First-principles data

GeO$_{8}$SiSr$_{4}$ (F222), [100], [001] shear strain component = +1.5%; DFT-r2SCAN (remark: without LO-TO splitting); highest Γ-point phonon frequency: 884 1/cm
AsCl$_{6}$KMg (P312); DFT-r2SCAN (remark: without LO-TO splitting); highest Γ-point phonon frequency: 314 1/cm
Bi$_{2}$Cu$_{2}$O$_{2}$SSe (P4mm), +2.4% [001] uniaxial strain, lateral dimensions fixed; HSE06+D3(BJ) (remark: without LO-TO splitting); highest Γ-point phonon frequency: 454 1/cm
Al$_{4}$GaInP$_{6}$ (P3m1); DFT-r2SCAN (remark: without LO-TO splitting); highest Γ-point phonon frequency: 479 1/cm
W2Mo2GeSi7 (P4mm); PET-MAD-S 1.6 (machine-learned potential) (remark: without LO-TO splitting); highest Γ-point phonon frequency: 449 1/cm
AlN$_{3}$Zr$_{4}$ (Pm$\bar{3}$m); DFT-HSE06 (remark: without LO-TO splitting); highest Γ-point phonon frequency: 551 1/cm
H$_{6}$Rb$_{2}$Sn (P$\bar{3}$m1); DFT-r2SCAN (remark: without LO-TO splitting); highest Γ-point phonon frequency: 1590 1/cm
B5PAsSb3 (R3m), -0.75% biaxial strain in the (10-10) plane; DFT-PBEsol (remark: without LO-TO splitting); highest Γ-point phonon frequency: 766 1/cm